trigonal Ba2 Cl2 Te1 (No. 164)
functional: r2SCAN+rVV10 shifted to the HSE06 gap
RI at 589 nm (polarization ⊥ c): 2.07
RI at 589 nm (along c): 2.04

orthorhombic As2 Ba1 Ni1 (No. 63)
functional: r²SCAN
As 4p orbital occupancy per atom: 4.0
centre of gravity of the occupied As 4p states with respect to the Fermi energy: -3.09 eV

trigonal Li1 O6 Sb1 Te1 (No. 163)
functional: r²SCAN
m_h* (ab plane): 9.1 m_0
hole effective mass along c: 1.9 m_0

monoclinic Au1 In5 Se8 (No. 5)
functional: r2SCAN+rVV10
splitting of the top two valence bands: 0.08 eV

orthorhombic Cd1 P1 Sb1 Sn1 (No. 24), 119Sn Mössbauer resonance
functional: r2SCAN+rVV10
Sn isomer shift relative to CaSnO3 or SnO2: 1.82 mm/s
Sn Mössbauer ΔE_Q: 0.37 mm/s
EFG V_zz (Sn): -4.13 ×10²¹ V/m²
η of the EFG at Sn: 0.67

triclinic Cs2 F6 O2 (No. 1)
functional: HSE06
calculated electronic band gap: 2.9 eV

RaMnI4 (I41/amd)
functional: r2SCAN+U+rVV10
Mn spin moment magnitude (with SOC): 4.50 Bohr magnetons

monoclinic I1 La1 N2 Pu1 (No. 11)
functional: r²SCAN
largest spin magnetic moment in an atom-centered sphere: 3.55 Bohr magnetons